DFT results

compound	method	theoretical band gap of the bottom layer [eV]	theoretical band gap of the top layer [eV]
GaS on GaTe	HSE06 with r2SCAN's spin-orbit shift	2.105	3.297
In2Se3-tet/W₀.₅Mo₀.₅Te₂ vdW heterojunction	HSE06 with r2SCAN's spin-orbit shift	1.286	1.504
ZrS3 on In2Se3-oct	HSE06 with r2SCAN's spin-orbit shift	1.504	2.013
WTe2 on PtSSe	HSE06 with r2SCAN's spin-orbit shift	2.111	1.139
WSi₂N₄/MoTeS vdW heterojunction	HSE06 with r2SCAN's spin-orbit shift	1.490	2.730
PtSTe/MoSTe vdW heterojunction	HSE06 with r2SCAN's spin-orbit shift	1.490	1.230
MoSSe/PtTeS vdW heterojunction	HSE06 with r2SCAN's spin-orbit shift	1.230	1.938
GaSe/SnS₂ vdW heterojunction	HSE06 with r2SCAN's spin-orbit shift	2.457	2.983
GeS/MoS₂ vdW heterojunction	HSE06 with r2SCAN's spin-orbit shift	2.074	2.380
HfNI/W₀.₅Mo₀.₅Se₂ vdW heterojunction	HSE06 with r2SCAN's spin-orbit shift	1.759	1.367
ZrSe₂/MoTe₂ vdW heterojunction	HSE06 with r2SCAN's spin-orbit shift	1.367	1.075
Mo0.5W0.5Te2 on WSTe	HSE06 with r2SCAN's spin-orbit shift	1.649	1.286
PtTeS/PtTeSe vdW heterojunction	HSE06 with r2SCAN's spin-orbit shift	1.131	1.230
SnS/WSi₂N₄ vdW heterojunction	HSE06 with r2SCAN's spin-orbit shift	2.730	2.126
TiNBr/SnSe₂ vdW heterojunction	HSE06 with r2SCAN's spin-orbit shift	1.452	1.597
PtSeTe on WSi2N4	HSE06 with r2SCAN's spin-orbit shift	2.730	1.131
MoTe₂/WTeS vdW heterojunction	HSE06 with r2SCAN's spin-orbit shift	1.649	1.367
W₀.₂₅Mo₀.₇₅Te₂/PtSe₂ vdW heterojunction	HSE06 with r2SCAN's spin-orbit shift	1.741	1.328
PtSSe/WTeS vdW heterojunction	HSE06 with r2SCAN's spin-orbit shift	1.649	2.111
WSeS on SnS	HSE06 with r2SCAN's spin-orbit shift	2.126	1.904
PtSeTe/W₀.₅Mo₀.₅Se₂ vdW heterojunction	HSE06 with r2SCAN's spin-orbit shift	1.759	1.131